Calculated properties

GGA-PBEsol predicts that tetragonal Pb2In (space group I4/mmm, no. 139) has an average volume per atom of 28.8 Å³/atom. r²SCAN predicts that orthorhombic PtPdSi2 (space group Pmn2_1, no. 31) (-3% [100] uniaxial strain) has a first-shell Pd bond distance (max.) of 2.919 angstrom and an average transverse strain of 1.173 %.